{"compound": "Sc6RuCo", "space_group": "I4/mmm", "method": "GGA-PBEsol", "lowest optical phonon at the zone centre (negative if imaginary) [cm⁻¹]": 123.4}
{"compound": "monoclinic CrCo5", "space_group": "Cm", "method": "MEAM (force field)", "lowest optical phonon at the zone centre (negative if imaginary) [cm⁻¹]": 114.3}
{"compound": "orthorhombic LuScS2Br2", "space_group": "Pmm2", "method": "rVV10", "lowest optical phonon at the zone centre (negative if imaginary) [cm⁻¹]": 56.40}
{"compound": "tetragonal SrNi2Ga2", "space_group": "P4/nmm", "method": "SevenNet-l3i5 (machine-learned potential)", "lowest optical phonon at the zone centre (negative if imaginary) [cm⁻¹]": 44.90}
{"compound": "rhombohedral InGeTe", "space_group": "R-3m", "method": "rVV10", "lowest optical phonon at the zone centre (negative if imaginary) [cm⁻¹]": 30.49}
{"compound": "tetragonal Sc2RuPd", "space_group": "P4/mmm", "method": "GGA-PBEsol", "lowest optical phonon at the zone centre (negative if imaginary) [cm⁻¹]": 130.5}
{"compound": "tetragonal BaZnTiSe4", "space_group": "P4/nbm", "method": "PET-OMat-S (machine-learned potential)", "lowest optical phonon at the zone centre (negative if imaginary) [cm⁻¹]": 24.60}
{"compound": "orthorhombic V5Ni", "space_group": "Cmmm", "method": "MEAM (force field)", "lowest optical phonon at the zone centre (negative if imaginary) [cm⁻¹]": 124.9}
{"compound": "Zn3STe2", "space_group": "Imm2", "method": "GGA-PBEsol", "lowest optical phonon at the zone centre (negative if imaginary) [cm⁻¹]": 54.15}
{"compound": "rhombohedral Ba2PtGa", "space_group": "R3m", "method": "PET-OMAD-S (machine-learned potential)", "lowest optical phonon at the zone centre (negative if imaginary) [cm⁻¹]": 47.78}
{"compound": "rhombohedral NbAu2Ag", "space_group": "R3m", "method": "GGA-PBEsol", "lowest optical phonon at the zone centre (negative if imaginary) [cm⁻¹]": 54.17}
{"compound": "Ba3SnN", "space_group": "P63/mmc", "method": "GGA-PBEsol", "lowest optical phonon at the zone centre (negative if imaginary) [cm⁻¹]": 34.94}